{"formula": "ordered Al0.5Ga1.5O3", "sg": "R3, rhombohedral", "xc": "GGA-PBEsol", "maximum zone-centre phonon frequency ω_max of the modelled cell [1/cm]": 686.5, "ΔH_mix relative to Al2O3 (R-3c) and Ga2O3 (R-3c) [meV atom⁻¹]": 4.730}
{"formula": "K4Na2MnCl8", "sg": "I4/mmm, tetragonal", "xc": "PET-OMat-S (machine-learned potential)", "maximum zone-centre phonon frequency ω_max of the modelled cell [1/cm]": 195.8, "ΔH_mix relative to Na6MnCl8 (Fm-3m) and K6MnCl8 (Fm-3m) [meV atom⁻¹]": 29.09}
{"formula": "ordered Ba0.5Sr0.5HfO3", "sg": "Cmmm, orthorhombic", "xc": "r²SCAN", "maximum zone-centre phonon frequency ω_max of the modelled cell [1/cm]": 801.7}
{"formula": "ordered Mg0.25Zn0.75O", "sg": "Pm-3m, cubic", "xc": "GGA-PBE", "maximum zone-centre phonon frequency ω_max of the modelled cell [1/cm]": 455.9, "ΔH_mix relative to MgO (Fm-3m) and ZnO (Fm-3m) [meV atom⁻¹]": -4.057}
{"formula": "ZrV3", "sg": "Fm-3m, cubic", "xc": "MACE-MPA-0 (machine-learned potential)", "maximum zone-centre phonon frequency ω_max of the modelled cell [1/cm]": 174.2, "enthalpy of mixing ΔH_mix with respect to pure Im-3m vanadium and Im-3m zirconium [meV atom⁻¹]": 190.7}
{"formula": "ZrSe2", "case": "sheet", "xc": "PET-MAD-S 1.6 (machine-learned potential)", "maximum zone-centre phonon frequency ω_max of the modelled cell [1/cm]": 253.9}
{"formula": "ordered Sc0.6Al0.2In0.2N", "sg": "Imm2, orthorhombic", "xc": "PET-OMat-S (machine-learned potential)", "maximum zone-centre phonon frequency ω_max of the modelled cell [1/cm]": 655.1, "ΔH_mix relative to Sc3In2N5 (Immm) and Sc3Al2N5 (Immm) [meV atom⁻¹]": 10.24}
{"formula": "AlGaI6O18", "sg": "P3", "xc": "r²SCAN+D3(BJ)-ATM", "maximum zone-centre phonon frequency ω_max of the modelled cell [1/cm]": 839.1, "ΔH_mix relative to AlI3O9 (P63) and GaI3O9 (P63) [meV atom⁻¹]": -0.059}